First-principles data

We ran GGA-PBEsol on UHg2 [P6/mmm] (+1.2% biaxial strain in the (0001) plane) (remark: without LO-TO splitting) and found that its ω_max(Γ) is 112 cm-1.
When Pb3ZnSnS5 (lead zinc tin sulfide) [R3m, #160] is calculated with MACE-MPA-0 (machine-learned potential) (remark: without LO-TO splitting), the ω_max(Γ) is 250 cm-1.
We ran r²SCAN on NbCo4Ge3 (niobium cobalt germanide) [I4/mmm, #139] (remark: doubtful: it relaxed to a cell whose proportions differ from the given one's by over 8%; without LO-TO splitting) and found that its ω_max(Γ) is 261 cm-1.
We ran PET-OMat-S (machine-learned potential) on RuAl5 [P4/mmm] (remark: without LO-TO splitting) and found that its ω_max(Γ) is 387 cm-1.
When RuNi5Cu2 intermetallic [P-6m2, #187] is calculated with PET-OMat-S (machine-learned potential) (remark: without LO-TO splitting), the ω_max(Γ) is 285 cm-1.
We ran HSE on Ca2SnN2 [C2/m] (remark: without LO-TO splitting) and found that its ω_max(Γ) is 552 cm-1.
When SnCd3Te3S [Cm, #8] is calculated with PET-OMAD-S (machine-learned potential) (remark: without LO-TO splitting), the ω_max(Γ) is 290 cm-1.
When VCuTe2 (vanadium copper telluride) [P2_1/m, #11] is calculated with PET-OMat-S (machine-learned potential) (remark: without LO-TO splitting), the ω_max(Γ) is 248 cm-1.
We ran MACE-MPA-0 (machine-learned potential) on RuPt intermetallic [P4/mmm, #123] (remark: without LO-TO splitting) and found that its ω_max(Γ) is 158 cm-1.
We ran PET-OMat-S (machine-learned potential) on WPt4Cu3 intermetallic [I4/mmm, #139] (remark: without LO-TO splitting) and found that its ω_max(Γ) is 204 cm-1.
When C14H9I [Pnma, #62] (at 1.5 GPa) is calculated with rVV10 (remark: without LO-TO splitting), the ω_max(Γ) is 3134 cm-1.
When SrAl2P2 [P63/mmc] is calculated with DFT-LDA (remark: without LO-TO splitting), the ω_max(Γ) is 442 cm-1.
When Y3AgCd2 intermetallic [P-3m1, #164] is calculated with MACE-MPA-0 (machine-learned potential) (remark: without LO-TO splitting), the ω_max(Γ) is 129 cm-1.
We ran PET-OMat-S (machine-learned potential) on LaYAl2 intermetallic [P4/mmm, #123] (remark: without LO-TO splitting) and found that its ω_max(Γ) is 210 cm-1.
We ran rVV10 on C12H8N2Se4 [P-1, #2] (remark: without LO-TO splitting) and found that its ω_max(Γ) is 3115 cm-1.
When CdIrNiGa [F-43m] is calculated with GGA-PBEsol (remark: without LO-TO splitting), the ω_max(Γ) is 205 cm-1.